Simulation summary

AlInN₄ScY in Pmm2 / WC (remark: doubtful: it includes the strain energy of another functional's geometry) / energy of mixing from YScIn2N4 and YScAl2N4 in the Pmm2 structure: 87.69 meV/atom